Calculated properties

Q: What does r2SCAN give for a substitutional Cl impurity at the P site (Cl_P) in zinc-blende gallium(III) phosphide (q = 0) (remark: such values missed their lab check, which had only other elements; one k-point can split like atoms by about 0.3 eV)?
A: The initial-state chemical shift of the gallium 2p binding energy for one atom 4.3 Å from the centre of the defect, referenced to the perfect lattice is 0.06 eV and the initial-state contribution to the P 2p XPS binding-energy shift from the pristine crystal, averaged over 2 atoms 4.6 Å from the defect centre is -0.15 eV.

Q: What does r2SCAN give for interstitial Be in wurtzite GaN (P63mc) (charge +2) (remark: such values missed their lab check, which had only other elements)?
A: The initial-state contribution to the Ga 2p XPS binding-energy shift from the pristine crystal, averaged over 3 atoms 2.3 Å from the defect centre is 1.35 eV, the initial-state contribution to the Ga 2p XPS binding-energy shift from the pristine crystal, averaged over 3 atoms 2.6 Å from the defect centre is 1.00 eV and the initial-state contribution to the Ga 2p XPS binding-energy shift from the pristine crystal, averaged over 2 atoms 3.8 Å from the defect centre is 1.05 eV.